[r2SCAN+rVV10//rev-vdW-DF2] reaction Ru(CH2CHCHCH2)(PhEt)* → Ru(CH2CHCHCH2)* + PhEt* on Ru(10-11), PhEt: ethylbenzene (remark: the same calculation in rev-vdW-DF2 missed its lab check; the barrier may be too low, as DFT didn't follow the whole path; the barrier may be far too high, as the path may not begin at the reactant's lowest pose): activation energy from the adsorbed reactant = 0.49 eV, transition-state energy relative to the gas-phase reactant = -5.20 eV
[r2SCAN+rVV10//rev-vdW-DF2] C2H2* → CHC* + H* on Mo(110) already carrying 10.7 × 10¹⁴ O adatoms/cm², A = 1.12 nm² (remark: the same calculation in rev-vdW-DF2 missed its lab check on clean surfaces' barriers; the layer has a lower arrangement that the search missed; the layer rearranges into a higher form than its reference, and a lower one may exist): activation energy from the adsorbed reactant = 1.56 eV, ETS(covered) − ETS(clean), both relative to the gas phase = 1.17 eV